First-principles data

- F interstitial in a TiN(001)/monoclinic HfO2(010)/TiN(001) stack containing 7.5 additional O per nm², located in the electrode at a distance of 2.4 Å from interface #1, areal concentration 9.4×10¹³ cm⁻²: LAK (remark: one site in one model; the defect moves or rebonds away from this site) QTAIM atomic charge of F -0.88 e
- distorted-rutile niobium dioxide [I41/a], fluorine-for-oxygen substitution (FO), Wyckoff position 16f, coordinated by 3 Nb at 2.08 Å on average: r²SCAN Bader charge of the F atom in charge state +1 -0.78 e